Computed values

Calculations on the (110) surface of Mn2CoZn (F-43m) (4.0 Å film) with PBEsol+DMFT yield a largest long-lived d-shell local moment in the paramagnetic state of 3.795 μ_B and a max. d-shell μ$_{inst}$ of 3.885 μ_B.
With PBEsol+DMFT, we obtain for HfMoO$_4$ (I4$_1$/amd) a largest long-lived d-shell local moment in the paramagnetic state of 1.892 μ_B and a max. d-shell μ$_{inst}$ of 2.211 μ_B.
With PBEsol+DMFT, we obtain for Ir$_2$NiCu$_2$Al$_5$ (Amm2) a largest long-lived d-shell local moment in the paramagnetic state of 0.034 μ_B and a max. d-shell μ$_{inst}$ of 0.932 μ_B.
Calculations on Nb$_3$Rh (Fm$\bar{3}$m) with PBEsol+DMFT yield a largest long-lived d-shell local moment in the paramagnetic state of 0.094 μ_B, a max. d-shell μ$_{inst}$ of 1.736 μ_B and a quasi-particle mass in units of the bare band mass of 1.121.
With PBEsol+DMFT, we obtain for MnFe6CoB4 (Cmm2) a largest long-lived d-shell local moment in the paramagnetic state of 1.656 μ_B and a max. d-shell μ$_{inst}$ of 2.497 μ_B.
With PBEsol+DMFT, we obtain for Sc$_2$CoGa (P4/mmm) a largest long-lived d-shell local moment in the paramagnetic state of 0.507 μ_B and a max. d-shell μ$_{inst}$ of 1.518 μ_B.
Calculations on a (10$\bar{1}$1)-oriented surface of Ag$_2$Cr$_2$TiSe$_6$ (P$\bar{3}$1m) (thickness t = 8.3 Å) with PBEsol+DMFT yield a largest long-lived d-shell local moment in the paramagnetic state of 3.270 μ_B and a max. d-shell μ$_{inst}$ of 3.516 μ_B.
With PBEsol+DMFT, we obtain for a film, in (110) orientation, of Co$_2$Pt (approx. thickness: 7 Å, orientation: {100} (parent cubic basis)) a largest long-lived d-shell local moment in the paramagnetic state of 1.373 μ_B, a max. d-shell μ$_{inst}$ of 1.815 μ_B and a quasi-particle mass in units of the bare band mass of 3.042.
Calculations on Co2NdB2(100) surface (I4/mmm, No. 139) (3.5 Å film) with PBEsol+DMFT yield a largest long-lived d-shell local moment in the paramagnetic state of 0.566 μ_B, a max. d-shell μ$_{inst}$ of 1.526 μ_B and a quasi-particle mass in units of the bare band mass of 1.905.
Calculations on a (110)-oriented surface of CoPt$_2$Pd$_2$ (I4/mmm) (thickness t = 5.7 Å) with PBEsol+DMFT yield a largest long-lived d-shell local moment in the paramagnetic state of 1.804 μ_B and a max. d-shell μ$_{inst}$ of 2.012 μ_B.
With PBEsol+DMFT, we obtain for a C-on-N substitution (CN) in LaPdGeN (P4/nmm) (sublattice concentration 1/8) a largest long-lived d-shell local moment in the paramagnetic state of 0.010 μ_B and a max. d-shell μ$_{inst}$ of 0.742 μ_B.
With PBEsol+DMFT, we obtain for L10 NiPt (P4/mmm) a largest long-lived d-shell local moment in the paramagnetic state of 0.309 μ_B, a max. d-shell μ$_{inst}$ of 1.063 μ_B and a quasi-particle mass in units of the bare band mass of 1.604.
With PBEsol+DMFT, we obtain for a neutral vanadium-site vacancy ($\mathrm{v_{V}}$) (site 2 of 3) in ZrV$_3$Mo$_2$N$_6$ (P3m1) (48 atoms/cell) a largest long-lived d-shell local moment in the paramagnetic state of 0.412 μ_B and a max. d-shell μ$_{inst}$ of 1.735 μ_B.
Calculations on Zn substituting for Pt (next to 4 Co and 8 Pt) in CoPt3 (Pmmm) (16.7% Zn) with PBEsol+DMFT yield a largest long-lived d-shell local moment in the paramagnetic state of 1.453 μ_B and a max. d-shell μ$_{inst}$ of 1.847 μ_B.
With PBEsol+DMFT, we obtain for a Se-on-Cl substitution (SeCl) (site 2 of 2) in NiCl$_2$ (nickel dichloride) (P6$_3$mc) (sublattice concentration 1/16) a largest long-lived d-shell local moment in the paramagnetic state of 1.873 μ_B and a max. d-shell μ$_{inst}$ of 1.910 μ_B.
Calculations on neutral Li at an interstitial site ($\mathrm{Li_{i}}$) in TlFeF$_6$ (R$\bar{3}$) (32 atoms/cell) with PBEsol+DMFT yield a largest long-lived d-shell local moment in the paramagnetic state of 4.819 μ_B and a max. d-shell μ$_{inst}$ of 4.837 μ_B.
With PBEsol+DMFT, we obtain for Cr3PtN (R-3m) (remark: not the ground state) a largest long-lived d-shell local moment in the paramagnetic state of 0.905 μ_B and a max. d-shell μ$_{inst}$ of 2.245 μ_B.
Calculations on Mo$_3$WO$_6$ (R3) with PBEsol+DMFT yield a largest long-lived d-shell local moment in the paramagnetic state of 0.064 μ_B, a max. d-shell μ$_{inst}$ of 1.628 μ_B and a quasi-particle mass in units of the bare band mass of 1.100.
With PBEsol+DMFT, we obtain for a neutral Al vacancy in La3FeAl3Si2 (P31m) (27-atom cell) (remark: doubtful: the cells may differ in a second way, such as a distortion that only some of them made, so their differences needn't come from the stated change) a largest long-lived d-shell local moment in the paramagnetic state of 1.365 μ_B and a max. d-shell μ$_{inst}$ of 2.133 μ_B.
Calculations on a Cu-on-Nb substitution (CuNb) in NbO (niobium(II) oxide) (Pm$\bar{3}$m) (sublattice concentration 1/12) with PBEsol+DMFT yield a largest long-lived d-shell local moment in the paramagnetic state of 0.144 μ_B and a max. d-shell μ$_{inst}$ of 1.583 μ_B.
Calculations on the (001) surface of TaNb3O8 (Immm) (3.5 Å film) with PBEsol+DMFT yield a largest long-lived d-shell local moment in the paramagnetic state of 0.950 μ_B, a max. d-shell μ$_{inst}$ of 1.707 μ_B and a quasi-particle mass in units of the bare band mass of 1.604.
Calculations on In substituting for Pb in Pb2TiNbO6 (Fm-3m) (1 in 8) with PBEsol+DMFT yield a largest long-lived d-shell local moment in the paramagnetic state of 0.159 μ_B and a max. d-shell μ$_{inst}$ of 1.415 μ_B.
With PBEsol+DMFT, we obtain for WCo (R$\bar{3}$m) a largest long-lived d-shell local moment in the paramagnetic state of 0.420 μ_B, a max. d-shell μ$_{inst}$ of 1.541 μ_B and a quasi-particle mass in units of the bare band mass of 1.580.
With PBEsol+DMFT, we obtain for Ca$_2$MnTaO$_6$ (P2$_1$/m) a largest long-lived d-shell local moment in the paramagnetic state of 3.901 μ_B and a max. d-shell μ$_{inst}$ of 3.981 μ_B.
With PBEsol+DMFT, we obtain for a (11$\bar{2}$0)-oriented surface of TiCo$_2$Al$_2$ (R3m) (thickness t = 4.1 Å) (remark: doubtful: the cells may differ in a second way, such as a distortion that only some of them made, so their differences needn't come from the stated change) a largest long-lived d-shell local moment in the paramagnetic state of 0.956 μ_B and a quasi-particle mass in units of the bare band mass of 2.450.
Calculations on Ni$_2$Cu$_7$ (P$\bar{6}$2m) with PBEsol+DMFT yield a largest long-lived d-shell local moment in the paramagnetic state of 0.220 μ_B and a max. d-shell μ$_{inst}$ of 0.981 μ_B.
With PBEsol+DMFT, we obtain for CaCo$_2$Sn$_2$ (I4/mmm) a largest long-lived d-shell local moment in the paramagnetic state of 0.242 μ_B, a max. d-shell μ$_{inst}$ of 1.422 μ_B and a quasi-particle mass in units of the bare band mass of 1.463.
With PBEsol+DMFT, we obtain for a (010)-oriented surface of VNiSi (Pnma) (thickness t = 7.0 Å) a largest long-lived d-shell local moment in the paramagnetic state of 1.556 μ_B, a max. d-shell μ$_{inst}$ of 2.431 μ_B and a quasi-particle mass in units of the bare band mass of 2.134.
With PBEsol+DMFT, we obtain for Ti substituting for Mg in Mg2VO4 (Fd-3m) (1 in 8) a largest long-lived d-shell local moment in the paramagnetic state of 1.919 μ_B and a max. d-shell μ$_{inst}$ of 2.163 μ_B.
Calculations on Mn$_4$ZrTiSe$_8$ (P$\bar{1}$) with PBEsol+DMFT yield a largest long-lived d-shell local moment in the paramagnetic state of 4.392 μ_B and a max. d-shell μ$_{inst}$ of 4.447 μ_B.
Calculations on a neutral O-site vacancy (VO) (2-fold site) in ScNiAlO$_4$ (Imma) (28 atoms/cell) with PBEsol+DMFT (remark: not the ground state) yield a largest long-lived d-shell local moment in the paramagnetic state of 1.877 μ_B and a max. d-shell μ$_{inst}$ of 1.916 μ_B.
With PBEsol+DMFT, we obtain for a Ni-on-Tl substitution (NiTl) (site 1 of 2) in RbScTl$_2$Cl$_6$ (R3) (sublattice concentration 1/6) a largest long-lived d-shell local moment in the paramagnetic state of 0.987 μ_B and a max. d-shell μ$_{inst}$ of 1.020 μ_B.